First-principles data

formula, case, method, remark, segregation energy from the same defect in bulk NiAl (negative if bound) [eV]
diffusion of the interstitial C along the Σ7 (321)[-111] symmetric tilt grain boundary in CsCl-type NiAl, -, r2SCAN meta-GGA, not checked against measurements, -1.82
diffusion of the Al vacancy along the coincidence interface of NiAl(110) with N-terminated wurtzite AlN(000-1), "matched at 8:11 surface cells, rotated by 12.4°, AlN strained by 3.7% and -2.7%", r2SCAN meta-GGA, this method missed its lab check; an idealized interface, -1.65